Simulation summary

Crystal & Symmetry & System & Method & Remark & Result \\
\hline
GaPtMo₄N₂ & P2/m, No. 10 & (001)-oriented surface & DFT-r2SCAN & - & adsorption energy of H by r2SCAN -0.19 eV \\
GeMo₂O₆ & P4₂/mnm, No. 136 & (110)-oriented surface, slab: large & DFT-r2SCAN & - & adsorption energy of H by r2SCAN -0.85 eV \\
platinum manganese & P4/mmm, No. 123 & (101)-oriented surface & DFT-r2SCAN & - & adsorption energy of H by r2SCAN -0.58 eV; adsorption energy of CO by r2SCAN -1.50 eV; adsorption energy of H less that of CO by r2SCAN 0.92 eV \\
Ta2Ga2N & P63/mmc & slab: large & DFT-r2SCAN & - & adsorption energy of H by r2SCAN -0.27 eV \\
Ni4Ga3Si & R3 & slab: large & DFT-r2SCAN & −0.12 eV on another face & adsorption energy of H by r2SCAN -0.56 eV \\
GaPt & Pnma, No. 62 & (001)-oriented surface & DFT-r2SCAN & - & adsorption energy of H by r2SCAN -0.16 eV; adsorption energy of S by r2SCAN -0.15 eV; adsorption energy of H less that of S by r2SCAN -0.01 eV \\
InAuPd₂ & P4/mmm, No. 123 & (111)-oriented surface, slab: large & DFT-r2SCAN & - & adsorption energy of H by r2SCAN -0.44 eV; adsorption energy of S by r2SCAN -0.83 eV; adsorption energy of H less that of S by r2SCAN 0.39 eV \\
Al₂Au₃Cu & Pmn2₁, No. 31 & (120)-oriented surface, slab: large & DFT-r2SCAN & - & adsorption energy of H by r2SCAN 0.07 eV; adsorption energy of CO by r2SCAN -0.74 eV; adsorption energy of H less that of CO by r2SCAN 0.81 eV \\
Y3Pd12Bi & P4/mmm & (001) surface & DFT-r2SCAN & - & adsorption energy of H by r2SCAN -0.71 eV; adsorption energy of CO by r2SCAN -2.04 eV; adsorption energy of H less that of CO by r2SCAN 1.33 eV \\
Zn₇Ir₂₂Nb₇ & C2/m, No. 12 & (001)-oriented surface & DFT-r2SCAN & - & adsorption energy of H by r2SCAN 0.14 eV \\
Bi₃Pd & Im3̄, No. 204 & (100)-oriented surface, slab: large & DFT-r2SCAN & - & adsorption energy of H by r2SCAN 0.21 eV; adsorption energy of CO by r2SCAN -0.67 eV; adsorption energy of H less that of CO by r2SCAN 0.89 eV \\
HfScN₂ & P4/nmm, No. 129 & (001)-oriented surface, slab: large & DFT-r2SCAN & - & adsorption energy of H by r2SCAN -0.52 eV \\
Al₅Cu₂PtNi₂ & R3̄m, No. 166 & - & DFT-r2SCAN & - & adsorption energy of H by r2SCAN -0.15 eV; adsorption energy of CH3 by r2SCAN 0.83 eV; adsorption energy of H less that of CH3 by r2SCAN -0.98 eV \\
Ni2Pd6CuAu3Al6 & Amm2 & (001) surface & DFT-r2SCAN & - & adsorption energy of H by r2SCAN -0.04 eV; adsorption energy of O by r2SCAN 1.53 eV; adsorption energy of H less that of O by r2SCAN -1.57 eV \\
TiSiS & P4/nmm, No. 129 & (001)-oriented surface, slab: large & DFT-r2SCAN & - & adsorption energy of H by r2SCAN 0.47 eV \\
PbPd₃ & Pm3̄m, No. 221 & (111)-oriented surface, slab: large & DFT-r2SCAN & - & adsorption energy of H by r2SCAN -0.76 eV; adsorption energy of S by r2SCAN -1.06 eV; adsorption energy of H less that of S by r2SCAN 0.31 eV \\
Sn₂Ir₅Nb & I4/mmm, No. 139 & (001)-oriented surface, slab: large & DFT-r2SCAN & - & adsorption energy of H by r2SCAN -0.29 eV \\
NiGe2 & Fm-3m & (111) surface, slab: large & DFT-r2SCAN & - & adsorption energy of H by r2SCAN 0.13 eV; adsorption energy of CO by r2SCAN -0.67 eV; adsorption energy of H less that of CO by r2SCAN 0.79 eV \\
Hf₆Sc₅N₁₂ & C2/m, No. 12 & (001)-oriented surface, slab: large & DFT-r2SCAN & - & adsorption energy of H by r2SCAN 0.15 eV \\
Cu₇Si₂ & C2/c, No. 15 & (001)-oriented surface, slab: large & DFT-r2SCAN & - & adsorption energy of H by r2SCAN 0.23 eV \\
In₃NiCu₄Te₈ & P4̄, No. 81 & (112)-oriented surface, slab: large & DFT-r2SCAN & - & adsorption energy of H by r2SCAN -0.13 eV; adsorption energy of CO by r2SCAN -0.76 eV; adsorption energy of H less that of CO by r2SCAN 0.63 eV \\
ε-SnCu₃ & Pmmn, No. 59 & (001)-oriented surface & DFT-r2SCAN & - & adsorption energy of H by r2SCAN -0.35 eV \\
Ga₂MnMg & P4/mmm, No. 123 & (102)-oriented surface, slab: large & DFT-r2SCAN & - & adsorption energy of H by r2SCAN -0.25 eV; adsorption energy of N by r2SCAN -0.12 eV; adsorption energy of H less that of N by r2SCAN -0.12 eV \\
Pd₁₄NiCsBS₂ & P1, No. 1 & (001)-oriented surface & DFT-r2SCAN & - & adsorption energy of H by r2SCAN -0.18 eV \\